First-principles data

Task: estimate the HSE06 hybrid DFT result for an O interstitial in amorphous Nb2O5 (mean over sites) (remark: this method missed its lab check; a learned potential made the glass; only 3 of 6 sites gave a value).
Answer: vertical level above valence band (charge -2 to -1) 0.08 eV and vertical level below conduction band (charge -2 to -1) 4.18 eV

Task: estimate the HSE06 hybrid DFT result for Sb on W's site in amorphous WO3 (mean over sites) (remark: this method missed its lab check; a learned potential made the glass; only 3 of 6 sites gave a value).
Answer: vertical level above valence band (charge -2 to -3) 3.56 eV and vertical level below conduction band (charge -2 to -3) 0.18 eV

Q: What does HSE06 hybrid DFT give for Se substituting for O in amorphous Ta2O5 (mean over sites) (remark: this method missed its lab check; a learned potential made the glass)?
A: The vertical level above valence band (charge +1 to +2) is 0.75 eV, the vertical level below conduction band (charge +1 to +2) is 4.14 eV, the vertical level above valence band (charge +1 to 0) is 3.60 eV, the vertical level below conduction band (charge +1 to 0) is 1.29 eV, the vertical level above valence band (charge 0 to +1) is 1.00 eV and the vertical level below conduction band (charge 0 to +1) is 3.89 eV.

Q: What does HSE06 hybrid DFT give for antisite N on the O site in amorphous Hf2Si2N2O5 (mean over sites) (remark: this method missed its lab check in oxides; a learned potential made the glass; only 2 of 6 sites gave a value)?
A: The vertical level above valence band (charge -1 to 0) is 0.43 eV and the vertical level below conduction band (charge -1 to 0) is 3.86 eV.